HSE06 predicts that tetragonal Ag2MnSnS4 (space group I-42m, tetragonal) has a near-Fermi-level density of states (DOS, window half-width ≈ 0.4 eV) of 0.000 states/eV per atom and a largest atomic spin magnetic moment of 4.491 μB. PBEsol gives Vac(Pt)^{×} (site 1 of 3) in orthorhombic PdPt3Ge2 (space group Pmc2_1, orthorhombic) (24-atom supercell, elemental reference states) an E_form of 0.75 eV. HSE06 gives In substituting for Au in Nb3AuN (space group R-3m) (1 in 7) a near-Fermi-level density of states (DOS, window half-width ≈ 0.4 eV) of 0.593 states/eV per atom. WC gives Fe substituting for In in L12 Pt3In (space group Pm-3m) (1 in 8) (remark: doubtful) a net spin magnetisation per cell of 4.688 μB.